Formula & Space group & Functional & D(E) averaged from about 0.2 eV below to about 0.2 eV above E$_{F}$ [states/eV per atom] \\
\hline
HfTaNb2C2 & P3m1 & r2SCAN+rVV10 & 0.584 \\